{"formula": "ordered Si₀.₅Ge₀.₅C₇", "sg": "#44", "xc": "DFT (PBE)", "volume [Å³ per atom]": 7.1}
{"formula": "WMo3N4", "sg": "P-3m1", "case": "+4.5% biaxial strain in the (0001) plane, other dimensions held", "xc": "DFT (PBE)", "mean distance to the nearest neighbour [Å]": 2.224, "shortest distance from W to its first shell of neighbours [Å]": 2.264, "longest distance from W to its first shell of neighbours [Å]": 2.264}